First-principles data

Within HSE, CaCuTiNbO₆ (space group R3) is found to have an atomic volume of 11.3 Å³ per atom.